DFT results

According to DFT-PBEsol, YAgSnPbS<sub>4</sub> (P2/m, no. 10) has an arithmetic mean of the Voigt and Reuss shear moduli of 26.90 GPa, an isotropic Young's modulus in the Voigt–Reuss–Hill (VRH) scheme of 71.51 GPa, a maximum phonon frequency at Γ (simulation cell) of 288.6 1/cm, a VRH Poisson's ratio of 0.330, a longitudinal sound speed in the polycrystalline material of 4.209 km/s and an isotropic aggregate V<sub>S</sub> of 2.122 km/s.
According to DFT-r2SCAN, PdNiF6 (R-3) has a length of lattice vector a of 4.887 Å, a unit cell dimension c of 13.50 Å, a density of 4.979 g/cm3, a nearest-neighbor distance averaged over all atoms of 1.937 Å and a minimum distance between any two atoms of 1.934 Å. In the lab, it shows a = 4.93, c = 13.7 Å (LiSbF6 type).